Calculated properties

Formula, Case, Method, Remark, Result
NO adsorbed on the Ir(100) surface, -, rev-vdW-DF2, this method missed its lab check, "E_ads (negative if bound) -2.60 eV; formation energy E_f with respect to gaseous NH3, H2O and H2 1.61 eV"
CH2CHCHCH2-precovered Mo(110) (1.8 CH2CHCHCH2 per nm²) with adsorbed CH3CH2I, surface cell area 1.12 nm², rev-vdW-DF2, this method missed its lab check on clean surfaces; the layer has a lower arrangement that the search missed, E_ads (negative if bound) -1.23 eV; adsorption energy relative to that on the clean surface (positive = destabilized) 0.17 eV